According to rev-vdW-DF2, the cleavage of adsorbed SiH3Cl to adsorbed SiH2Cl plus adsorbed H on Ru/Si-terminated CsCl-type RuSi(110) precovered to 2.1 tmm per nm² (0.97 nm² cell, tmm: trimethylenemethane) (remark: not checked against measurements; it may split as it lands) has a reaction energy (each species adsorbed separately) of -0.17 eV.

According to r2SCAN+rVV10, the reaction Se-Se + HBr → Se-Br + H-Se of one molecule with one Se-Se bond in amorphous GeSe2 (at one 2.34 Å bond picked as typical, with the attacked Se bonded to 1 Se and 1 Ge, and the leaving Se to 1 Se and 1 Ge at an angle of 102° to the bond) (remark: this method missed its lab check on reaction energies; a learned potential made the glass; the attacked bond doesn't fully break) has a reaction energy (from the free gas and the empty glass, negative if favourable) of 0.34 eV.

At the r2SCAN+rVV10 level, the etch step (*Ge)(*GeH)2GeH + Cl2(g) → (*Ge)(*GeH)GeHCl + *GeHCl (Cl2 breaking the Ge-Ge chain bond) on hydrogen-terminated germanium (110) with one Ge-H bond per top-layer atom (in-plane cell area of 1.36 nm²) (remark: not checked against measurements) shows a reaction energy (from the separated reactants to the product) of -1.85 eV.

According to rev-vdW-DF2, the reaction Hf(N(CH3)2)4(NH)* → Hf(HN(CH3)2)(N(CH3)2)3N* on Hf/N-terminated HfN(100) (remark: this method puts whole depositions too far uphill) has a reaction energy (each species adsorbed separately) of 0.73 eV.

At the optB88-vdW//rev-vdW-DF2 level, the bond-breaking step Mo(C6H6)2* → Mo(C6H6)* + C6H6* on the Mo/Si-terminated (110) slab of tetragonal MoSi2 (remark: this method puts whole depositions too far uphill) shows a reaction energy (each species adsorbed separately) of -1.98 eV.

According to r2SCAN+rVV10//rev-vdW-DF2, the surface reaction N2O_ads → NO_ads + N_ads on Rh(111) with 6.0 × 10¹⁴ cm⁻² of preadsorbed Cl (A = 1.01 nm²) (remark: not checked against measurements; the slab's lower magnetic state isn't used) has a reaction energy (each species adsorbed separately) of -1.10 eV.

At the RPBE//r2SCAN+rVV10 level, the reaction O-Zr(NMe2)3* + O3 → O-Zr(NMe2)2(NMeCH2-OOOH)* (oxidant's insertion; following O-H* + Zr(NMe2)4 → O-Zr(NMe2)3* + HNMe2; the grafted Zr is bonded to one O and one OH of the surface) on low-cristobalite SiO2(101) with 4.9 single silanol groups per square nanometre (surface supercell of 1.63 nm²) (remark: not checked against measurements; other bonds change too; the starting surface has a lower form) shows a reaction energy (from the separated reactants to the product) of -1.53 eV.

According to r2SCAN+rVV10//rev-vdW-DF2, the reaction CHCCHCHC* → CCHCHC* + CH* on Al-terminated Ni2Al3(10-11) (remark: not checked against measurements) has a reaction energy (each species adsorbed separately) of -0.94 eV.

According to r2SCAN+rVV10, the etch step (*N)SiF3 + HF(g) + HF(g) → *NH + HF(g) + SiF4(g) (HF breaking the last Si-N back bond, with a second HF as the proton's relay; once the site has reacted with 2 HF) on a-Si3N4 with 4.3 NH2/nm² and 4.3 NH/nm² (scission of the 1.68 Å bond at the Si with starting bonds Si-F 1.57, 1.58, 1.59 Å and Si-N 1.68 Å, in-plane cell area 1.16 nm²) (remark: not checked against measurements; its edge-sharing tetrahedra may be unusually reactive; one patch of a glass that a learned potential made; one site of one small amorphous model; the reference surface relaxed to a lower form; the surface is metastable, as it has a lower form) has a reaction energy (from the separated reactants to the separated products) of -0.47 eV.

At the RPBE//r2SCAN+rVV10 level, the reaction H* + H* → H2(g) (recombinative desorption) at two top atoms that face each other across a trough (Ga-H and Sb-H) on GaSb (110) surface, otherwise clean (surface supercell of 1.58 nm²) (remark: not checked against measurements) shows a reaction energy (to the separated products) of -0.63 eV, a reaction energy (to the adsorbed products, before desorption) of -0.57 eV and a desorption energy of the gaseous product of -0.06 eV.

At the rev-vdW-DF2 level, the reaction SiH4* → SiH3* + H* on Si-terminated TaSi2(10-12) precovered with 6.5 I per nm² (1.53 nm² cell) (remark: not checked against measurements; the surface itself rearranges; an adsorbed state may be short-lived; the layer rearranges into a higher form than its reference, and a lower one may exist; the search may have missed a lower arrangement of the layer) shows a reaction energy (each species adsorbed separately) of 0.69 eV.

According to optB88-vdW//rev-vdW-DF2, *Al(CH3)3I + *Cu → *Al(CH3)2I + *Cu(CH3) on CuAl(001) (η2, Al/Cu-terminated, cell axes b < c < a) (remark: this method puts whole depositions too far uphill) has a reaction energy (each species adsorbed separately) of -0.75 eV.